Calculated properties

tetragonal Mg8Be8PbSn15P32 (I-4)
functional: r2SCANh
calculated band gap: 1.52 eV

tetragonal Zr5CuZn3 (I4mm)
functional: r2SCAN
calculated band gap: 0.00 eV